Computed values

rhombohedral Mg5S4Se in No. 160 was studied in PET-MAD-S 1.6 (machine-learned potential), where its elastic stiffness constant C44 equals 17.31 GPa, its Poisson's ratio (Hill) equals 0.341, its longitudinal sound speed in the polycrystalline material equals 5.922 km/s, its transverse acoustic velocity vT in polycrystalline form equals 2.909 km/s and its Debye temperature (elastic) equals 340.1 K. Within AM05, orthorhombic Sb4P3As in No. 38 (using the In4P3As cell parameters) is found to have a computed VBM–CBM gap of 0.00 eV. rhombohedral Bi3AsSe3 in No. 160 was studied in DFT (LDA), where its computed VBM–CBM gap equals 0.44 eV. Within DFT (PBE), hexagonal RhCu in No. 187 is found to have a DOS near EF (about ±0.2 eV) of 1.263 states/eV per atom, a mean magnitude of the group velocity on the Fermi surface of 3.087 10⁵ m/s, a spin polarisation of the electronic states near the Fermi level of -31.01 % and a max. atomic spin moment ms of 0.469 μB. Within DFT (PBE), trigonal TiMoC in No. 156 (+2.4% equibiaxial strain in (10-10)) is found to have a c of 4.945 Å. tetragonal IrPtCuAl3 in No. 99 was studied in MS2, where its DOS near EF (about ±0.2 eV) equals 0.309 states/eV per atom. trigonal Mn2BiBr in No. 156 was studied in DFT (PBE), where its mean atomic volume equals 25.0 A^3/atom. monoclinic Cd3ZnSe4 in No. 8 was studied in DFT (PBE), where its computed minimum vertical band gap equals 0.728 eV. Within DFT (PBEsol), orthorhombic MgZn2S2Se in No. 44 is found to have a mh* (harmonic average over directions) of 0.429 m_0, a Voigt–Reuss–Hill shear modulus of 25.51 GPa, an E_VRH of 67.88 GPa, a Poisson's ratio (Hill) of 0.331 and a longitudinal sound speed in the polycrystalline material of 5.104 km/s. trigonal In3GaSe3S in No. 156 (ε_biax = -2.4% in the (0001) plane, all other strains zero) was studied in PET-OMat-S+D3(BJ) (machine-learned potential), where its E_strain equals 10.13 meV atom⁻¹ and its average in-plane normal stress (+ tensile, − compressive) equals -2.620 GPa. GeSiO4 in P21/c was studied in DFT (PBEsol), where its mean atomic volume equals 8.6 A^3/atom. Ga3AlAs4 in Cm was studied in GFN1-xTB (tight binding), where its mean atomic volume equals 23.4 A^3/atom. Within SCAN, cubic SrNbO3 (-2.4% equibiaxial strain in (001)) (remark: doubtful: the k-mesh, or the interpolation on it, may be too coarse) is found to have a DOS at EF of 0.237 states/eV per atom. Within DFT (LDA), tetragonal Sr2Mn2O5 in No. 123 (ISPIN = 1) is found to have a DOS near EF (about ±0.2 eV) of 0.830 states/eV per atom and an energy referenced to the solution from a ferromagnetic initial guess of 431.4 meV per Mn atom. monoclinic Ti2AgAl5 in No. 3 was studied in PW91, where its DOS near EF (about ±0.2 eV) equals 0.647 states/eV per atom. Within DFT (PBEsol), VMoCo2Si2 in Pmn21 (+1.5% biaxial strain in the (001) plane) is found to have an a-axis lattice constant of 3.581 Å, a b of 6.065 Å, a c of 6.744 Å, a crystallographic density Dx of 7.276 g/cm³, a mean NN distance of 2.329 Å and a shortest V nearest-neighbour distance of 2.527 Å. Within DFT (PBE), monoclinic Co2GeSi in No. 4 (-1% [010] uniaxial strain) is found to have a longest Si–X distance (X = first-shell neighbor) of 2.850 Å and a mean ε_trans of 0.312 %. monoclinic SnSi3O8 in No. 5 (at 3 GPa) was studied in DFT (LDA), where its mh* (harmonic average over directions) equals 2.110 m_0. orthorhombic CoNiGeSi in No. 25 (-1% equibiaxial strain in (100)) was studied in LAK, where its mean magnitude of the group velocity on the Fermi surface equals 3.085 10⁵ m/s. Within DFT (PBE), cubic BTO in No. 221 is found to have an a-axis lattice constant of 4.029 Å, a crystallographic density Dx of 5.919 g/cm³, a mean NN distance of 2.182 Å, a shortest Ba nearest-neighbour distance of 2.849 Å and a longest Ba–X distance (X = first-shell neighbor) of 2.849 Å. Measurements on BaTiO3 (Pm-3m) find a = 4.009 Å (cubic perovskite, above the Curie point) and a density of 6.02 g/cm³ (cubic). Within DFT (PBE), monoclinic In4Sn in No. 12 (+0.75% equibiaxial strain in (001)) (remark: doubtful) is found to have an E_strain of 0.301 meV atom⁻¹. Within mBJ, MgGa2GeN4 in Pmm2 (+2% biaxial strain in the (001) plane, other dimensions held) is found to have a computed VBM–CBM gap of 2.04 eV. tetragonal V3Fe3Co2 in No. 115 (+0.5% equibiaxial strain in (001)) was studied in DFT (PBEsol), where its net magnetization equals 1.03 μB/atom. Within DFT (r2SCAN), monoclinic GeBiSbS4 in No. 8 (remark: doubtful: it includes the strain energy of another functional's geometry) is found to have a ΔHf of -0.25 eV atom⁻¹.